DFT (r2SCAN) gives an O atom (bonded to 3 In; 2.73 Å from the defect) at interstitial H (charge -1; as H on metal; nearest metals Zn at 1.7 Å, In at 2.1 Å, Ga at 2.2 Å, In at 3.2 Å and In at 3.7 Å) in amorphous phase of In-Ga-Zn-O with 4:1:1 cation stoichiometry (remark: such values missed their lab check; a learned potential made the glass; usually not the lowest form at this charge; includes a lasting rearrangement of the glass) a quadrupole coupling C_Q of ¹⁷O of 5.98 MHz and a field-gradient asymmetry η of 0.58.

rev-vdW-DF2 predicts that the reaction BHBr* → BH* + Br* on Mo(110) (remark: this method missed its lab check) has an activation barrier from the adsorbed reactant of 0.10 eV.

optB88-vdW//rev-vdW-DF2 predicts that the reaction Ni(CH2CCH2)(Cp)* → Ni(Cp)* + CH2CCH2* on Ni-terminated δ-Ni2Si(100) (axes b < a < c) (remark: this method puts whole depositions too far uphill) has a reaction energy (each species adsorbed separately) of -0.15 eV.

HSE06 (relaxed in HSE06) predicts that F_i defect in amorphous In-Ga-Zn oxide, cation ratio In:Ga:Zn = 2:1:1 (averaged across sites, E_F at the CBM, relative to half the F2 energy) (remark: a learned potential made the glass; not checked against measurements) has a formation energy (charge -1) of -2.97 eV.